Calculated properties

the study of a defect (r2SCAN, against HSE06's band edges) gives interstitial H in ZnMo3S4 (space group P1) a ΔEf of the defect at midgap under optimal growth conditions for its formation of 1.40 eV.

the study of a defect (r2SCAN, against HSE06's band edges) predicts that a H interstitial defect (H_i) in CuGeSiP3 (space group Cm) has a ΔEf of the defect at midgap under optimal growth conditions for its formation of 1.69 eV.

the study of a defect (r2SCAN, against HSE06's band edges) predicts that interstitial Cu in Sr2HfZrO6 (space group P21/c) has a ΔEf of the defect at midgap under optimal growth conditions for its formation of 2.88 eV and an E_f(Cu_i) at EF = E_VBM + Eg/2 with μ_Cu at its elemental value of 2.88 eV.

the study of a defect (r2SCAN, against HSE06's band edges) predicts that a H interstitial defect (H_i) in SrCa2SnTe4 (space group I4/mmm) has a ΔEf of the defect at midgap under optimal growth conditions for its formation of 1.78 eV.

the study of a defect (r2SCAN+rVV10, against HSE06's band edges, with one trapped carrier's self-interaction removed) gives substitutional Sb on the Te site (Sb_Te) in trirutile-type Al2TeO6 a ΔEf of the defect at midgap under optimal growth conditions for its formation of 0.21 eV.

the study of a defect (r2SCAN, against HSE06's band edges) predicts that substitutional F on the O site (F_O) in thortveitite (scandium disilicate) has a ΔEf of the defect at midgap under optimal growth conditions for its formation of 0.09 eV.

the study of a defect (r2SCAN+rVV10, against HSE06's band edges) predicts that a H interstitial defect (H_i) in irarsite (IrAsS) (space group P2_13) has a ΔEf of the defect at midgap under optimal growth conditions for its formation of 1.85 eV.

the study of a defect (r2SCAN+rVV10, against HSE06's band edges) gives a H interstitial defect (H_i) in ordered AlSb0.5As0.5 (space group P6_3mc) a ΔEf of the defect at midgap under optimal growth conditions for its formation of 1.52 eV.

the study of a defect (r2SCAN+rVV10, against HSE06's band edges) gives interstitial H in Mo2SiSe2S4 (space group P21/c) a ΔEf of the defect at midgap under optimal growth conditions for its formation of 1.72 eV.

the study of a defect (r2SCAN, against HSE06's band edges) predicts that a F interstitial defect (F_i) in calcium-ferrite-type CaGa2O4 (space group Pnma) has a ΔEf of the defect at midgap under optimal growth conditions for its formation of 4.42 eV and an E_f(F_i) at EF = E_VBM + Eg/2 with μ_F at its elemental value of 0.87 eV.

the study of a defect (r2SCAN, against HSE06's band edges) gives an Ag interstitial defect (Ag_i) in baddeleyite-type titania (space group P2_1/c) a ΔEf of the defect at midgap under optimal growth conditions for its formation of 4.63 eV and an E_f(Ag_i) at EF = E_VBM + Eg/2 with μ_Ag at its elemental value of 4.63 eV.

the study of a defect (r2SCAN+rVV10, against HSE06's band edges) gives a H interstitial defect (H_i) in AgCuBeSiTe4 (space group I-4) a ΔEf of the defect at midgap under optimal growth conditions for its formation of 1.56 eV.